Simulation summary

crystal	case	theory	remark	result
reaction Ru(CH2CHCH2)2(cod)* → Ru(CH2CHCH2)(cod)* + CH2CHCH2* on Ru(0001) precovered with 7.5 CO per nm²	1.59 nm² cell, cod: 1,5-cyclooctadiene	harmonic transition-state theory on RPBE//rev-vdW-DF2	the barrier may be too high, as the path starts above the reactants' lowest state; the saddle has no imaginary mode on a rigid slab; a lower path may have been missed; the saddle is mainly another motion than the bond's breaking; may be too fast, as any rise to the separated fragments isn't counted; the reactant is unbound in this method, so this means little	base-10 logarithm of the forward reaction rate constant in s⁻¹ at 200 °C 13.0; base-10 logarithm of the forward reaction rate constant in s⁻¹ at 300 °C 13.1; base-10 logarithm of the forward reaction rate constant in s⁻¹ at 400 °C 13.1
IrF6 adsorbed on Si-terminated IrSi(011) (axes b < a < c) carrying 5.1 preadsorbed F per nm²	1.57 nm² cell	RPBE//rev-vdW-DF2	the same calculation in rev-vdW-DF2 missed its lab check on clean surfaces; an adsorbed state may be short-lived	adsorption energy E_ads (negative = bound) -0.12 eV
formation of CH3O* and H* from CH3OH* on the Rh(111) slab with Cp preadsorbed at a surface density of 1.9 nm⁻²	1.57 nm² cell	harmonic transition-state theory on optB88-vdW//rev-vdW-DF2	the same calculation in rev-vdW-DF2 missed its lab check on clean surfaces' barriers; any barrier to entering the layer is left out	decadic logarithm of the reactive sticking coefficient at 300 °C in the absence of blocking by the layer -3.1
lone Mg ad-atom on Al(100)	-	DFT (PBEsol)	the same calculation in r2SCAN+rVV10 missed its lab check on barriers	Ed (hopping, easiest direction) 0.447 eV; Ea (exchange mechanism, adatom with surface atom) 0.350 eV
gaseous SiHI	name: iodosilylene	binary-encounter-Bethe (BEB) theory on G0W0 levels//ωB97X-D3(BJ)	this method missed its lab check	maximum total ionisation cross section by electron impact 10.1 Å²
amorphous GaZnO_x (Ga/Zn = 1/1)	Ga atom (neighbours O at 1.83, 1.86, 1.86 and 1.87 Å; nearest metal Ga at 2.91 Å; 2.4 Å from the defect) at interstitial H (charge +1; as a hydroxyl; nearest metals Ga at 2.4 Å, Zn at 2.4 Å, Ga at 2.7 Å, Ga at 2.7 Å and Zn at 2.9 Å)	r2SCAN meta-GGA	such values missed their lab check; a learned potential made the glass; includes a lasting rearrangement of the glass	⁷¹Ga quadrupolar coupling constant C_Q -15.0 MHz; EFG asymmetry parameter η 0.84
thermal atomic layer deposition of Mo5Si3 from MoCl5, followed by Si2Cl6 and then H2, on the Si-terminated Mo5Si3(110) surface	doses: 10 Pa for 2 s then 100 Pa for 10 s then 100 Pa for 10 s, with 5 s purges	a mean-field microkinetic model on rev-vdW-DF2 (worse than guessing on published processes)	this model missed its lab check; saturation is unsure, as dense layers rebuild the surface; no growth of Mo5Si3, with solid MoCl2 favoured; that may be false, as this functional puts deposition too far uphill	net Mo loading per cycle at T = 100 °C 0.00 atoms/nm²; net Si loading per cycle at T = 100 °C 0.00 atoms/nm²; net Mo loading per cycle at T = 200 °C 0.00 atoms/nm²; net Si loading per cycle at T = 200 °C 0.00 atoms/nm²
germanium (Ge)	bismuth-vacancy pair (Bi_Ge–Vac_Ge), at the measured lattice, charge -2, spin 1/2, about Cs symmetry, nucleus: Ge with 3 Ge at 2.44 to 2.45 Å and 1 Bi at 2.73 Å, 4.62 Å from the atom with the most spin, mean of 2 alike	PBEsol on HSE06 geometries	probably depends on the cell's size; sensitive to the k-mesh	spin density integrated over the atom's Voronoi cell 0.017 electrons
reaction Cu(P(CH3)3)(Cp)* + H* → Cu(P(CH3)3)* + CpH* on Al/Cu-terminated θ-CuAl2(101)	-	harmonic transition-state theory on rev-vdW-DF2	this method missed its lab check on barriers; a bond is so stretched that an adsorbate may be little more than its pieces; only an estimate, as no saddle converged	log10 of the forward reaction rate per site in s⁻¹ at unit coverages and 200 °C 5.0; log10 of the forward reaction rate per site in s⁻¹ at unit coverages and 300 °C 6.4; log10 of the forward reaction rate per site in s⁻¹ at unit coverages and 400 °C 7.3
HfF4 (100) surface	ligand transfer F* + SiHCl(CH3)2 → Cl* + SiHF(CH3)2, which hands Cl to a top Hf atom (originally bonded to 6 F), 1.52 nm² cell	r²SCAN+rVV10	not checked against measurements	energy of the deepest minimum found relative to the separated reactants -1.38 eV; energy change from the most tightly bound state found to the separated products 1.23 eV
diffusion of the interstitial H along the coincidence interface of Al3Sc(111) with N-terminated TiN(111)	matched at 1:4 surface cells, rotated by 0°, TiN strained by -3.4% and -3.4%	RPBE	the same calculation in r2SCAN missed its lab check; an idealized interface	defect segregation energy, E_seg, from the Al3Sc bulk to the boundary (negative for attraction) -0.78 eV
4H-carborundum	magnesium-magnesium pair (Mg_Si–Mg_Si), on the hexagonal site of Si and the quasi-cubic site of Si, net spin 5 μB at charge +1 and 4 μB at charge 0, in a metastable form at charge 0	DD-r²SCAN	the spin is unsure	(+1/0) CTL above the VBM 0.42 eV; (+1/0) CTL below the CBM 3.09 eV